First-principles data

When CuHgInTe2S [P1] is calculated with HSEsol (remark: doubtful: it includes the strain energy of another functional's geometry), the ΔH<sub>mix</sub> relative to CuHgInTe<sub>3</sub> (Cm) and CuHgInS<sub>3</sub> (Cm) is 20.52 meV per atom.